Simulation summary

| Formula | Space group | Theory | E_form [eV/atom] |
|---|---|---|---|
| cubic NbIrCuAl | F-43m | optB88-vdW | -0.46 |